| Formula | Case | Functional | Remark | Result |
|---|---|---|---|---|
| Al/H co-substituted polar orthorhombic ZrO<sub>2</sub>, Al at 6.25% of the cation sublattice and H at 3.12% of the anion sublattice | σ = 0, Zr<sub>30</sub>Al<sub>2</sub>O<sub>62</sub>H<sub>2</sub> SQS (one configuration), monodomain, direction 1 = longest axis, direction 3 = +P defined from the fluorite structure | LDA | not checked against measurements | e33 piezoelectric coefficient -2.20 C m⁻²; e31 piezoelectric coefficient -1.44 C m⁻²; e32 piezoelectric coefficient -1.94 C m⁻²; e15 piezoelectric coefficient -0.21 C m⁻²; e24 piezoelectric coefficient 0.82 C m⁻² |
| ZrO<sub>2</sub> (polar orthorhombic Pca2₁) doped with Tb on 18.8% of the cation sublattice and charge-balanced by vacancies on 4.69% of O sites | σ = 0, Zr<sub>26</sub>Tb<sub>6</sub>O<sub>61</sub> SQS (one configuration), monodomain, direction 1 = longest axis, direction 3 = +P defined from the fluorite structure | HSE06 | not checked against measurements; the polar phase is strongly distorted; a more distorted form of the stress-free polar phase is lower | e33 piezoelectric coefficient -0.10 C m⁻²; e31 piezoelectric coefficient 0.02 C m⁻²; e32 piezoelectric coefficient -0.35 C m⁻²; e15 piezoelectric coefficient 0.13 C m⁻²; e24 piezoelectric coefficient 0.71 C m⁻² |
| HfO<sub>2</sub> (polar orthorhombic Pca2₁) doped with Ba on 6.25% of the cation sublattice and charge-balanced by vacancies on 3.12% of O sites | ε<sub>biax</sub> = +2%, (111) film, one Hf<sub>30</sub>Ba<sub>2</sub>O<sub>62</sub> SQS, monodomain, axes: 1 long, 3 along P (P = 0 in fluorite) | r²SCAN | not checked against measurements; the polar phase is strongly distorted; functionals disagree widely | e33 piezoelectric coefficient -2.66 C m⁻² |
| ZrO<sub>2</sub> (polar orthorhombic, No. 29) doped with Zn and W on 6.25% and 6.25% of the cation sites respectively | σ = 0, Zr<sub>28</sub>Zn<sub>2</sub>W<sub>2</sub>O<sub>64</sub> SQS (one configuration), monodomain, direction 1 = longest axis, direction 3 = +P defined from the fluorite structure | PBEsol | not checked against measurements | e33 piezoelectric coefficient -1.64 C m⁻²; e31 piezoelectric coefficient -2.21 C m⁻²; e32 piezoelectric coefficient -1.91 C m⁻²; e15 piezoelectric coefficient -0.30 C m⁻²; e24 piezoelectric coefficient 0.79 C m⁻² |
| Y/H co-substituted polar orthorhombic HfO<sub>2</sub>, Y at 3.12% of the cation sublattice and H at 1.56% of the anion sublattice | σ = 0, Hf<sub>31</sub>YO<sub>63</sub>H SQS (one configuration), monodomain, direction 1 = longest axis, direction 3 = +P defined from the fluorite structure | r²SCAN | not checked against measurements | e33 piezoelectric coefficient -1.24 C m⁻²; e31 piezoelectric coefficient -1.75 C m⁻²; e32 piezoelectric coefficient -1.43 C m⁻²; e15 piezoelectric coefficient -0.27 C m⁻²; e24 piezoelectric coefficient 0.60 C m⁻² |
| polar orthorhombic (Pca21) Hf0.5Zr0.5O2 with Mg on 6.25% of the cation sites and Ta on 12.5% of the cation sites | stress-free, one quasi-random Hf13Zr13Ta4Mg2O64 cell, single domain, axis 1 the long one and 3 along the polarization as counted from fluorite | PBEsol | not checked against measurements | e33 piezoelectric coefficient -1.46 C m⁻²; e31 piezoelectric coefficient -1.93 C m⁻²; e32 piezoelectric coefficient -1.62 C m⁻²; e15 piezoelectric coefficient -0.26 C m⁻²; e24 piezoelectric coefficient 0.70 C m⁻² |